{"formula": "an O vacancy with added N near the interface of amorphous HfO2 on amorphous In3GaZn2O8", "case": "6.4 Å into the amorphous In3GaZn2O8 from interface 1", "xc": "HISS", "remark": "one site in one model; the defect moves or rebonds away from this site; includes a wider rearrangement of the stack; its depth differs with its charge; the same calculation in HSE06 missed its lab check", "+5/+4 CTL referenced to the VBM of amorphous In₃GaZn₂O₈ [eV]": 1.30, "+4/+2 CTL referenced to the VBM of amorphous In₃GaZn₂O₈ [eV]": 1.74}
{"formula": "extra O atom at an interstitial site near the amorphous Al₂O₃/amorphous In₃GaZn₂O₈ interface", "case": "2.8 Å into the amorphous In3GaZn2O8 from interface 1, bonded to 1 In + 1 O + 1 Zn at charge +2, bonded to 1 Al + 2 In + 1 Zn at charge -2", "xc": "TASK", "remark": "one site in one model; the glass itself may hold the carrier; not converged with the cell's size; the same calculation in HSE06 missed its lab check", "+1/0 CTL referenced to the VBM of amorphous In₃GaZn₂O₈ [eV]": 0.41}